According to DFT (PBEsol), the band of the Hf-N stretch of N bonded to two C and Hf (mixed with the rock of CH3 bonded to C; skeletal bend at N bonded to two C and Hf; 3 modes per cell) at the reacting site after the step Si-H* + Hf(NEtMe)4 → Si-Hf(NEtMe)3* + HNEtMe on H-terminated Si(100)-(2×1) (one H per dimer atom) (1.2 nm² cell) (remark: the product may have lower forms) has a mean harmonic wavenumber weighted by IR intensity of 565 1/cm. According to PBEsol at r2SCAN's lattice, H$_{i}$–H$_{i}$ in Cu$_{2}$O in Pn$\bar{3}$m, no. 224 (charge 0, C1 symmetry, local vibrational mode: the highest of 6 found about its light atoms, mainly a stretch of O-H) (remark: the structure may be metastable in r2SCAN; the defect has a further local mode, which wasn't calculated) has a harmonic frequency ω of 3180 1/cm. At the DFT (PBEsol) level, the band of the O-H stretch of hydrogen-bonded OH bonded to two Al (one mode per cell) at the reacting site before the step O-H* + SiMe3Cl → O-SiMe3* + HCl on hydroxylated α-Al$_{2}$O$_{3}$(0001) slab bearing 15.3 bridging OH per square nanometer of surface (1.4 nm² cell) (remark: such values missed their lab check in r2SCAN+rVV10) shows a harmonic frequency ω of 3403 1/cm. According to RPBE at r2SCAN's lattice, O$_{C}$–O$_{i}$ in 4H-SiC in P6$_{3}$mc, no. 186 (4H polytype, charge 0, C1 but nearly Cs symmetry, local vibrational mode: the 3rd highest of 3, mostly of atoms other than the defect's O and O, in a phonon gap) (remark: its lab check passed, but had no case like this) has a harmonic frequency ω of 634 1/cm. At the DFT (PBEsol) level, the band of the Si-F stretch of F bonded to Si (the lower in wavenumber of 2 such; one mode per cell) on α-quartz SiO2(0001) with 9.7 F per nm² (1.4 nm² cell) (remark: such values missed their lab check in r2SCAN+rVV10) shows a harmonic frequency ω of 919 1/cm. According to HSE06 at r2SCAN's lattice, Hf$_{Si}$–P$_{Si}$ in β-Si$_{3}$N$_{4}$ (charge -1, C1 but nearly Cs symmetry, local vibrational mode: the only one, mostly of atoms other than the defect's P, in a phonon gap) (remark: its lab check passed, but had no case like this; the structure may be metastable in r2SCAN) has a harmonic frequency ω of 792 1/cm. At the r2SCAN+rVV10 level, the band of the W-O stretch of O bonded to W (mixed with the bend of OH bonded to two Hf; one mode per cell) at the reacting site after the step O-H* + WF6 → O-WF5* + HF on hydroxylated monoclinic HfO$_{2}$($\bar{1}$11) with terminal and bridging OH densities of 2.3 and 2.3 nm⁻² respectively (1.3 nm² cell) (remark: such values missed their lab check in r2SCAN+rVV10; the product may have lower forms) shows a harmonic frequency ω of 999 1/cm and a harmonic wavenumber after deuteration (H → D) of 996 1/cm. At the ωB97X-D3(BJ) level, gaseous CoFCl2⁺ (quartet, rearranged, cation of: dichlorofluorocobalt) shows a harmonic vibrational wavenumber (mode 1 of 6, in increasing order) of 37 1/cm, a harmonic vibrational wavenumber (mode 2 of 6, in increasing order) of 82 1/cm, a harmonic vibrational wavenumber (mode 3 of 6, in increasing order) of 93 1/cm, a harmonic vibrational wavenumber (mode 4 of 6, in increasing order) of 216 1/cm, a harmonic vibrational wavenumber (mode 5 of 6, in increasing order) of 566 1/cm and a harmonic vibrational wavenumber (mode 6 of 6, in increasing order) of 752 1/cm. According to ωB97X-D3(BJ), gaseous AsI2 (name: arsenic diiodide) has a harmonic vibrational wavenumber (mode 1 of 3, in increasing order) of 82 1/cm, a harmonic vibrational wavenumber (mode 2 of 3, in increasing order) of 268 1/cm and a harmonic vibrational wavenumber (mode 3 of 3, in increasing order) of 270 1/cm. According to r2SCAN+rVV10, a gain peak (mostly the C-C stretch of CH bonded to two C) in the infrared difference spectrum (after less before, reacting groups only, field normal to the surface, 20 cm-1 line width) of the step aniline → NHPh* + H* (aniline dissociates at a bond to H) on bare copper (111) substrate (0.9 nm² cell) (remark: such values missed their lab check in r2SCAN+rVV10; the product may have lower forms) has a harmonic frequency ω of 1597 1/cm. According to PBEsol at r2SCAN's lattice, Zn on In's site next to interstitial H in bixbyite In2O3 in Ia-3 (charge 0, C1 symmetry, local vibrational mode: the 2nd highest of 3, a bend or wag of H across its bond to O) has a harmonic frequency ω of 1132 1/cm. At the r2SCAN meta-GGA level, Al$_{Ga}$–F$_{i}$ in hexagonal GaN (charge +1, Cs symmetry, local vibrational mode: the 2nd highest of 7) (remark: may lie within the host's longitudinal optical band) shows a harmonic frequency ω of 778 1/cm. According to DFT (PBEsol), the band of the symmetric Si-C stretch of CH3 bonded to Ru and Si (mixed with the skeletal bend at Ru bonded to C, 9 Ru and Si; one mode per cell) at the reacting site before the step Cl* + SiMe3* → SiMe3Cl (earlier: SiMe3Cl dissociates at its bond to Cl) on bare ruthenium (0001) substrate (1.0 nm² cell) (remark: such values missed their lab check in r2SCAN+rVV10) has a harmonic frequency ω of 565 1/cm. At the r2SCAN+rVV10 level, the band of the twist of CH2 bonded to C and N (3 modes per cell) at the reacting site after the step N-H* + Hf(NEtMe)4 → N-Hf(NEtMe)3* + HNEtMe on AlN(10$\bar{1}$0) surface with each top-layer Al capped by one NH$_{2}$ and each top-layer N by one H (0.9 nm² cell) (remark: noisy force constants; the product may have lower forms) shows a mean harmonic wavenumber weighted by IR intensity of 1325 1/cm. According to r2SCAN meta-GGA, Ga on Si's site next to interstitial H in zinc-blende SiGe in F-43m (an ordered alloy, charge 0, Cs symmetry, local vibrational mode: the 3rd highest of 4 found about its light atoms, mostly of atoms other than the defect's H, in a phonon gap) (remark: its lab check passed, but had no case like this) has a harmonic frequency ω of 294 1/cm, a vibrational wavenumber in the harmonic approximation using a cell with 64 sites and a single k point of 296 1/cm and a harmonic frequency with the defect's H replaced by D of 292 1/cm. According to r2SCAN meta-GGA, C$_{O}$–H$_{i}$ in ordered Hf$_{0.5}$Zr$_{0.5}$O$_{2}$ in Pc, no. 7 (polar orthorhombic phase, Hf and Zr in alternate (001) planes, charge +3, at a 3-fold site of O, C1 symmetry, local vibrational mode: the 3rd highest of 5, a bend or wag of H across its bond to C) (remark: the structure may be metastable in r2SCAN) has a harmonic frequency ω of 1202 1/cm, a harmonic frequency with the defect's H replaced by D of 972 1/cm and a harmonic frequency with ¹³C substituted for ¹²C at the defect C atom of 1193 1/cm.